Computed values

When an unsupported 6-cation-layer (010) slab cleaved from ferroelectric o-ZrO2 (Pca21) (aluminum substituted for zirconium in the outermost cation layer, 2 Al and 1 oxygen vacancy per 54 Å² (2×1) cell, bare surfaces, polar axis along c) is calculated with PBEsol on r2SCAN+rVV10 geometries (remark: the same calculation in r2SCAN+rVV10 missed its lab check; the doped film is only metastable with the dopants in the middle; includes a rearrangement of a face with the dopants in the middle), the ΔE_seg vs. mid-slab site (< 0 if segregation is favored) is -0.392 eV per Al.